## hexagonal TlLaSeTe in P-6m2
r²SCAN results
formation energy: -1.50 eV/atom

## 1T-niobium diselenide in P-3m1
vdW-DF-C09 results
density of states within about 0.2 eV of the Fermi level: 0.582 states/eV per atom
mean Fermi velocity: 4.792 10⁵ m/s

## CoPtIr2Ge2Si6 in Pm, -3% biaxial strain in the (001) plane, other dimensions held
GGA-PBEsol results
density of states within about 0.4 eV of the Fermi level: 0.268 states/eV per atom
energy relative to the unstrained cell: 33.47 meV/atom
mean in-plane stress, positive in tension: -12.58 GPa

## rhombohedral B2AsBi in R3m
BEEF-vdW results
formation energy: 0.55 eV/atom

## tetragonal NbCoMnSi2 in I-4m2
PBEsol+DMFT results
remark: not the ground state
largest lasting moment of a d shell in the paramagnet: 1.813 μB
largest instantaneous moment of a d shell: 2.435 μB

## trigonal VW3S7Te in P3m1, spin-unpolarized
r²SCAN+D3(BJ) results
remark: doubtful: it includes the strain energy of another functional's geometry
energy relative to the ferromagnetic start: 125.7 meV per V atom

## monoclinic Ag2PtTi in P21/m
r²SCAN+rVV10 results
volume: 16.2 Å³/atom

## Ti2CoZn in P4/mmm
PET-OMat-S (machine-learned potential) results
volume: 14.4 Å³/atom

## orthorhombic C4H11NO2Te in Pmn21
PET-OMAD-S+D3(BJ) (machine-learned potential) results
remark: doubtful: it relaxed to a cell whose proportions differ from the given one's by over 8%; without LO-TO splitting
highest zone-center phonon: 3028 cm-1

## TeAsBr in P3m1
GW (G0W0@r²SCAN) results
calculated smallest direct gap: 1.687 eV

## monoclinic Ti2FeTe4 in C2/m
GGA-PBEsol results
bulk modulus: 86 GPa

## orthorhombic Mo5Hf in Cmmm
GGA-PBEsol results
bulk modulus: 243 GPa